Simulation summary

P2 Pt3 S8 (P-3m1, #164)
functional: r2SCAN+rVV10
layer thickness z_max − z_min from atomic coordinates: 8.67 Å
layer strain upon isolation from the bulk: 0.4 %
bulk interlayer spacing: 7.35 Å
shortest interatomic distance between layers: 3.61 Å

CuC4N2H4Cl2 (C2/m, #12)
functional: r2SCAN+rVV10
layer thickness z_max − z_min from atomic coordinates: 4.03 Å
bulk interlayer spacing: 5.88 Å
shortest interatomic distance between layers: 2.26 Å

Al2 S1 Se2 (C2/m, #12)
functional: r2SCAN+rVV10
layer thickness z_max − z_min from atomic coordinates: 7.24 Å
layer strain upon isolation from the bulk: 0.0 %
bulk interlayer spacing: 9.84 Å
shortest interatomic distance between layers: 3.98 Å

Br8 Na1 V3 (R-3m, #166)
functional: r2SCAN+U+rVV10
layer thickness z_max − z_min from atomic coordinates: 2.96 Å
layer strain upon isolation from the bulk: 0.0 %
bulk interlayer spacing: 6.14 Å
shortest interatomic distance between layers: 3.83 Å

NiTiSnSe3 (P21/m)
functional: r2SCAN+rVV10
layer thickness z_max − z_min from atomic coordinates: 4.75 Å
bulk interlayer spacing: 6.76 Å
shortest interatomic distance between layers: 3.50 Å

Ge1 S3 Si1 (P21/c, #14)
functional: r2SCAN+rVV10
layer thickness z_max − z_min from atomic coordinates: 6.84 Å
bulk interlayer spacing: 6.74 Å
shortest interatomic distance between layers: 3.63 Å

Ta2PdSe4S2 (C2/m)
functional: r2SCAN+rVV10
layer thickness z_max − z_min from atomic coordinates: 3.86 Å
bulk interlayer spacing: 6.16 Å
shortest interatomic distance between layers: 3.51 Å

Br2 Ca2 Se1 (P-3m1, #164)
functional: r2SCAN+rVV10
layer thickness z_max − z_min from atomic coordinates: 6.56 Å
layer strain upon isolation from the bulk: -0.2 %
bulk interlayer spacing: 9.66 Å
shortest interatomic distance between layers: 3.96 Å

P (P-3m1, #164)
functional: r2SCAN+rVV10
layer thickness z_max − z_min from atomic coordinates: 1.23 Å
layer strain upon isolation from the bulk: -0.2 %
bulk interlayer spacing: 4.66 Å
shortest interatomic distance between layers: 3.92 Å

CuClF (Pmmn)
functional: r2SCAN+rVV10
layer thickness z_max − z_min from atomic coordinates: 5.28 Å
bulk interlayer spacing: 7.75 Å
shortest interatomic distance between layers: 3.62 Å

Al(SH)S (Cmc21)
functional: r2SCAN+rVV10
layer thickness z_max − z_min from atomic coordinates: 6.02 Å
bulk interlayer spacing: 8.27 Å
shortest interatomic distance between layers: 2.82 Å

C9H6DyN3O7 (P-1, #2)
functional: r2SCAN+rVV10
layer thickness z_max − z_min from atomic coordinates: 13.62 Å
bulk interlayer spacing: 9.91 Å
shortest interatomic distance between layers: 1.80 Å

NiS2O6 (R3)
functional: r2SCAN+U+rVV10
layer thickness z_max − z_min from atomic coordinates: 2.73 Å
layer strain upon isolation from the bulk: 0.4 %
bulk interlayer spacing: 5.44 Å
shortest interatomic distance between layers: 3.08 Å

Ca2 P2 Se6 (R-3, #148)
functional: r2SCAN+rVV10
layer thickness z_max − z_min from atomic coordinates: 3.51 Å
layer strain upon isolation from the bulk: -0.2 %
bulk interlayer spacing: 6.72 Å
shortest interatomic distance between layers: 3.84 Å

C2H6Ag2N12 (C2/c, #15)
functional: r2SCAN+rVV10
layer thickness z_max − z_min from atomic coordinates: 8.52 Å
bulk interlayer spacing: 9.05 Å
shortest interatomic distance between layers: 2.28 Å

I2 Pu2 Te1 (R-3m, #166)
functional: r2SCAN+rVV10
layer thickness z_max − z_min from atomic coordinates: 7.60 Å
layer strain upon isolation from the bulk: 0.0 %
bulk interlayer spacing: 10.90 Å
shortest interatomic distance between layers: 4.18 Å

Cl1 H1 Sc1 (R-3m, #166)
functional: r2SCAN+rVV10
layer thickness z_max − z_min from atomic coordinates: 5.73 Å
layer strain upon isolation from the bulk: 0.0 %
bulk interlayer spacing: 8.78 Å
shortest interatomic distance between layers: 3.65 Å

LaAsO3 (R-3m)
functional: r2SCAN+rVV10
layer thickness z_max − z_min from atomic coordinates: 4.76 Å
layer strain upon isolation from the bulk: 0.3 %
bulk interlayer spacing: 5.38 Å
shortest interatomic distance between layers: 3.32 Å

Al1 Se1 (P63mc, #186)
functional: r2SCAN+rVV10
layer thickness z_max − z_min from atomic coordinates: 4.87 Å
layer strain upon isolation from the bulk: 0.0 %
bulk interlayer spacing: 8.23 Å
shortest interatomic distance between layers: 3.99 Å

Ca1 N3 Sr7 (P3m1, #156)
functional: r2SCAN+rVV10
layer thickness z_max − z_min from atomic coordinates: 2.92 Å
layer strain upon isolation from the bulk: 0.2 %
bulk interlayer spacing: 6.77 Å
shortest interatomic distance between layers: 4.45 Å

C10H8Br2CdN2 (Pban, #50)
functional: r2SCAN+rVV10
layer thickness z_max − z_min from atomic coordinates: 4.10 Å
bulk interlayer spacing: 6.24 Å
shortest interatomic distance between layers: 2.68 Å

MnTiS4 (P2/m)
functional: r2SCAN+rVV10
layer thickness z_max − z_min from atomic coordinates: 2.79 Å
layer strain upon isolation from the bulk: 0.0 %
bulk interlayer spacing: 5.73 Å
shortest interatomic distance between layers: 3.55 Å

Bi2In2Se5 (P-3m1)
functional: r2SCAN+rVV10
layer thickness z_max − z_min from atomic coordinates: 13.59 Å
layer strain upon isolation from the bulk: -0.2 %
bulk interlayer spacing: 16.33 Å
shortest interatomic distance between layers: 3.65 Å

CoSeO3·H2O (P21/c, #14)
functional: r2SCAN+U+rVV10
layer thickness z_max − z_min from atomic coordinates: 3.88 Å
bulk interlayer spacing: 6.41 Å
shortest interatomic distance between layers: 3.02 Å